Within SevenNet-l3i5+D3(BJ) (machine-learned potential), KBe2BO3F2 (space group R32, #155) (geometry optimized from trigonal R32) is found to have a total energy with respect to the R-3c structure of 0.30 meV/atom.
Cr2B3 (space group Cmcm, #63) was studied in SCAN+rVV10, where its DOS near E_F (about ±0.2 eV) equals 0.551 states/eV per atom.